Calculated properties

At the LAK on r²SCAN geometries level, an O atom (bonded to 1 Ga and 3 Zn; 2.67 Å from the defect) at an O vacancy holding two H (charge +2; as one H on metal and a hydroxyl; the missing O was bonded to 3 In and 1 Zn; nearest metals In at 1.8 Å, Zn at 2.0 Å, In at 2.4 Å, In at 2.6 Å and Ga at 3.5 Å) in am-InGaZnO4 (remark: such values missed their lab check; a learned potential made the glass; includes a lasting rearrangement of the glass) shows a ¹⁷O quadrupolar coupling constant C_Q of -3.65 MHz.